crystal & system & functional & remark & result \\
\hline
Cu(111) on MoSi2(101) (molybdenum disilicide structure) & - & r²SCAN+rVV10 & - & work of interfacial separation per unit area 3.43 J m-2; interfacial work of adhesion (bounded above by 2γ of the metal) 3.43 J m-2; Young's contact angle 32 deg; interface spacing 1.81 Å \\
Ga in place of Ge at the interface of TiGe2(010) on Ge(001) & 1.24×10¹⁴ per cm² & hybrid DFT (HSE06) & an idealized interface; the same calculation in r2SCAN failed its lab check & ΦBn 0.69 eV; hole Schottky barrier height 0.06 eV \\
silver(111)/titanium carbide (110) (rock salt structure) interface & - & r²SCAN+rVV10 & - & interface spacing 2.12 Å \\
hexagonal tungsten mononitride (0001)/hexagonal carbon(0001) interface & - & r²SCAN+rVV10 & - & interface separation energy 0.62 J m-2; shortest interfacial contact distance 3.09 Å; Φ(film) − Φ(substrate) 2.86 eV \\